BEEF-vdW, with its ensemble's spread run on wadeite-type potassium tetrasilicate finished: ΔEf = -2.62 eV/atom [expt.: K2Si4O9 (phase not stated): formation enthalpy = -1035 kcal/mol (298 K, crystalline, from the elements)]
PBE+D3 run on LiGaO2 in Pna21 finished: ΔEf = -2.08 eV/atom